Simulation summary

Zn at the (10-12)[1-210] symmetric tilt grain boundary in hcp Ru, most stable site, one solute atom per 0.69 nm² by r²SCAN → distance from the Zn solute to the nearest Ru atom 2.55 Å, Zn solute charge from Bader analysis 0.27 e, site volume of the Zn solute from Voronoi tessellation 13.0 Å3